Simulation summary

formula & symmetry & system & method & mean distance to the nearest neighbour [Å] & distance between the film's outermost nuclei [Å] & shortest distance between two atoms [Å] \\
\hline
Lu$_{2}$Pt$_{2}$BiSb & R3m & (11$\bar{2}$0) slab, d$_{slab}$ = 6.9 Å & DFT-PBEsol & 2.741 & 5.167 & 2.651 \\